Simulation summary

With band alignment (HSE06, as a correction to r2SCAN+rVV10), we obtain for the (100) surface of LiBiTiO4 [P21/c] (against: CdTe) a HSE06 conduction band offset relative to CdTe for the most stable surface of 2.66 eV, a hybrid-functional (HSE06) hole barrier ΔE_v from CdTe for the most stable surface of -0.65 eV and a minimum band offset relative to CdTe (HSE06) of -0.65 eV.
Calculations on the (102) surface of SrSnF6 [P4_2/m] (against: CdTe) with band alignment (HSE06, as a correction to r2SCAN+rVV10) yield a HSE06 conduction band offset relative to CdTe for the most stable surface of 0.54 eV, a hybrid-functional (HSE06) hole barrier ΔE_v from CdTe for the most stable surface of 5.32 eV and a minimum band offset relative to CdTe (HSE06) of 0.54 eV.
With band alignment (HSE06, as a correction to r2SCAN+rVV10), we obtain for the (11-20) surface of CaSnF6 [P-31c] (against: CdTe) (remark: about 0.8 eV less on a face of like energy) a HSE06 conduction band offset relative to CdTe for the most stable surface of 0.17 eV and a minimum band offset relative to CdTe (HSE06) of 0.17 eV.
Calculations on the (010) surface of Na2Bi2Ti3O10 [Pc] (against: CdTe) with band alignment (HSE06, as a correction to r2SCAN+rVV10) (remark: a learned potential puts a cut that couldn't be used 0.40 J/m² lower) yield a HSE06 conduction band offset relative to CdTe for the most stable surface of 1.52 eV, a hybrid-functional (HSE06) hole barrier ΔE_v from CdTe for the most stable surface of 0.93 eV and a minimum band offset relative to CdTe (HSE06) of 0.93 eV.
Calculations on the (21-31) surface of Zn2TiO4 [R-3] (against: CdTe) with band alignment (HSE06, as a correction to r2SCAN+rVV10) yield a HSE06 conduction band offset relative to CdTe for the most stable surface of 1.04 eV, a hybrid-functional (HSE06) hole barrier ΔE_v from CdTe for the most stable surface of 2.51 eV and a minimum band offset relative to CdTe (HSE06) of 1.04 eV.
Calculations on the (10-14) surface of NaDyO2 [R-3m] (against: CdTe) with band alignment (HSE06, as a correction to r2SCAN+rVV10) (remark: about 2.2 eV more on a face of like energy; 4f levels left out) yield a HSE06 conduction band offset relative to CdTe for the most stable surface of 4.49 eV.